- cubic spinel ZnGa2O4: r²SCAN theoretical bandgap energy 3.17 eV
- yttrium rhodium phosphide (YRh6P4) (space group No. 174), (10-11) slab: r²SCAN surface energy per unit area 1.55 J/m^2
- kyanite (Al2SiO5) (space group P-1): r²SCAN+rVV10 largest principal value of the r2SCAN BTE lattice thermal conductivity tensor at 300 K 29.24 W m⁻¹ K⁻¹
- Y4GeTe3 (space group No. 65): r²SCAN V/N 28.6 Å^3/atom
- K3GdI6 (space group P21/c): r²SCAN+rVV10 V/N 42.7 Å^3/atom
- barium cadmium selenide (BaCdSe2) (space group No. 62): r²SCAN+rVV10 K_0 41 GPa
- Ba-Pd-Cd compound BaPdCd2 (space group No. 63): r²SCAN density 7.31 g/cm3, energy relative to competing phases -22 meV per atom, density of states at the Fermi level 0.51 per eV per atom
- Fe-Ir compound Fe3Ir (space group No. 123): r²SCAN G 104 GPa, E-modulus 269 GPa
- Ti2PtN (space group Cmcm): r²SCAN resistivity ρ at 300 K 29.6 μΩ-cm
- Fe2WO6 (space group Pbcn), temperature: 300, mass of: W, mass: 55.9: Boltzmann equation in r²SCAN+U, with W's mass set to 55.9 mean phonon Γ/ω at 300 K (r2SCAN+U BTE, atomic mass of one species altered) 2.70 %, coherence fraction κ_C/κ_L at 300 K (r2SCAN+U, BTE, one element's mass changed) 14.98 %, 4ph share of the total scattering rate of heat-carrying phonons at 300 K (r2SCAN+U phonon BTE, mass substitution on one element) 5.8 %, mean free path Λ_50 at which the normalised cumulative κ_lat reaches 0.5 (r²SCAN+U BTE, one element's mass modified, T = 300 K) 34.6 nm
- scandium aluminum oxide (Sc3Al5O12) (space group No. 230): r²SCAN energy of the next band above the CBM at the same k-point, relative to the CBM 0.20 eV, minimum energy spacing between the highest and second-highest valence bands near the band edge 0.00 eV, m_h* along the lightest direction 4.11 m_e, largest principal effective mass of holes 4.11 m_e, abs(E_v↑ − E_v↓) 0.00 eV, energy separation to the next band at the valence band maximum 0.00 eV
- TaRu2 (space group Pnma): r²SCAN+rVV10 net magnetization 0.00 μB per atom
- indium aluminum antimonide (InAlSb2) (space group No. 115): r²SCAN electronic dielectric permittivity ε_el (r2SCAN meta-GGA) 12.15
- indium selenide (In5Se8) (space group No. 111): r²SCAN G 10 GPa, E-modulus 25 GPa
- CaNdMgTaO6 (space group No. 7): HSE (remark: 4f levels left out) theoretical bandgap energy 6.01 eV
- magnesium nickel phosphide (MgNiP) (space group No. 62): r²SCAN density 4.71 g/cm3, energy relative to competing phases 21 meV per atom, cohesion energy 3.90 eV/atom, density of states at the Fermi level 0.43 per eV per atom